DFT results

[HSE06] HfSi2C3 (Pmm2): calculated band gap = 1.11 eV
[WC] Cu3AsS4 (P-43m), (111)-plane biaxial strain: +3%: calculated band gap = 0.00 eV [measured: unstrained Cu3AsS4 (phase not stated): band gap 1.24 eV (298 K)]